First-principles data

## the aqueous equilibrium [TaO(OH)4(H2O)]⁻ + C2H5NO2 ⇌ [TaO(C2H4NO2)(OH)3]⁻ + 2 H2O, ligand, in any protonation state: acetohydroxamate
ωB97M-V/SMD//B3LYP-D4 with 12 explicit outer waters plus a DLPNO-CCSD(T) correction found without them results
remark: not checked against measurements, and ωB97M-V/SMD's mean absolute error on binding constants is 2.5 log units
log K at 25 °C: 7.5

## complex formation in water (C7H6O3 + [MoO4]²⁻ → [MoO3(C7H4O3)(H2O)]²⁻), ligand, in any protonation state: salicylate
PBE0-D3(BJ)/SMD//B3LYP-D4 with no outer waters results
remark: not checked against measurements, and ωB97M-V/SMD's mean absolute error on binding constants is 9.3 log units
log K at 25 °C: -1.5